## pristine W(110), surface W atom (bonded to 10 W, and to Zn of the adsorbate; level with the adsorbate-free surface's top heavy atom; one of 3 alike) beside intact adsorbed ZnEt2, coverage 0.88 per nm²
PBEsol ΔSCF on r²SCAN+rVV10 geometries results
remark: its lab check passed, but had no case like this; at best metastable, as a reacted form is lower
core-level W 4f7/2 binding energy (from the Fermi level, calibrated to one measured line): 31.18 eV
core-level W 4f7/2 binding-energy shift (relative to the substrate's own line): -0.21 eV